Calculated properties

| Compound | Space group | Method | Refractive index at long wavelengths | Electronic permittivity | Refractive index at 589 nm | Birefringence at long wavelengths | Birefringence at 589 nm | Abbe number |
|---|---|---|---|---|---|---|---|---|
| FeGeF6 | P-1 | r2SCAN+U shifted to the HSE06 gap | 1.48 | 2.19 | 1.49 | 0.006 | 0.006 | 71 |